First-principles data

r2SCAN meta-GGA run on MnIr₃Al₂ (P4/mmm, no. 123) finished: real dielectric function ε1(633 nm) = 3.4, ε2 at 633 nm = 17
r2SCAN+rVV10 run on Sr₂Sn₂N (P2₁/m, no. 11) finished: real dielectric function ε1(633 nm) = 9.7, ε2 at 633 nm = 11
r2SCAN+rVV10 run on In3BiTe (P21/m) finished: real dielectric function ε1(633 nm) = 2.1, ε2 at 633 nm = 31
r2SCAN meta-GGA run on YMg₂Pd (Cmcm, no. 63) finished: real dielectric function ε1(633 nm) = -11, ε2 at 633 nm = 18
r2SCAN meta-GGA run on Y4Pt2O (P21/m) finished: real dielectric function ε1(633 nm) = -4.6, ε2 at 633 nm = 11
r2SCAN meta-GGA run on Ni₄Rh₃Zn (I4/mmm, no. 139) finished: real dielectric function ε1(633 nm) = -18, ε2 at 633 nm = 26
r2SCAN+rVV10 run on rhombohedral graphite (C) (R-3m) finished: real dielectric function ε1(633 nm) = 4.6, ε2 at 633 nm = 5.8
r2SCAN meta-GGA run on Mn₃ZnC₂ (P6₃/mmc, no. 194) finished: real dielectric function ε1(633 nm) = -2.1, ε2 at 633 nm = 23
r2SCAN meta-GGA run on Ca₂Rh₂Sb (C2/c, no. 15) finished: real dielectric function ε1(633 nm) = -0.85, ε2 at 633 nm = 15
r2SCAN meta-GGA run on Hf3Al3C5 (P63/mmc) finished: real dielectric function ε1(633 nm) = 0.50, ε2 at 633 nm = 14
r2SCAN meta-GGA run on YPt₅ (Cmmm, no. 65) finished: real dielectric function ε1(633 nm) = -2.2, ε2 at 633 nm = 23
r2SCAN+rVV10 run on C20H8NiS12 (P-1) finished: real dielectric function ε1(633 nm) = 5.2, ε2 at 633 nm = 0.34
r2SCAN meta-GGA run on Pt₁₂ZnSn₃ (P4/mmm, no. 123) finished: real dielectric function ε1(633 nm) = 7.5, ε2 at 633 nm = 43
r2SCAN meta-GGA run on Pd8Al2Te (C2/m) finished: real dielectric function ε1(633 nm) = -3.8, ε2 at 633 nm = 18
r2SCAN meta-GGA run on Hf6SnC (R-3) finished: real dielectric function ε1(633 nm) = 4.6, ε2 at 633 nm = 21
r2SCAN+U run on SrAmHfTiO₆ (F4̄3m, no. 216) finished: real dielectric function ε1(633 nm) = 4.3, ε2 at 633 nm = 0.04
r2SCAN+rVV10 run on BaIrAuBi2 (P21/m) finished: real dielectric function ε1(633 nm) = -0.63, ε2 at 633 nm = 15
r2SCAN meta-GGA run on Ag2Zn6Ga3 (P-1) finished: real dielectric function ε1(633 nm) = -29, ε2 at 633 nm = 26
r2SCAN meta-GGA run on rock-salt InAs (Fm-3m) finished: real dielectric function ε1(633 nm) = 24, ε2 at 633 nm = 21
r2SCAN meta-GGA run on BaAu₂Zn₉ (I4₁/amd, no. 141) finished: real dielectric function ε1(633 nm) = -11, ε2 at 633 nm = 29
r2SCAN meta-GGA run on Ba₂InGa₄Ge₃ (P4̄m2, no. 115) finished: real dielectric function ε1(633 nm) = 3.7, ε2 at 633 nm = 23
r2SCAN meta-GGA run on CaTa₃S₆ (P6₃/mcm, no. 193) finished: real dielectric function ε1(633 nm) = 12, ε2 at 633 nm = 1.2
r2SCAN meta-GGA run on Y₂MgZn₄Al₃ (P4̄m2, no. 115) finished: real dielectric function ε1(633 nm) = -0.05, ε2 at 633 nm = 26
r2SCAN meta-GGA run on NaEuB₁₂ (Fm3̄m, no. 225) finished: real dielectric function ε1(633 nm) = 5.0, ε2 at 633 nm = 1.6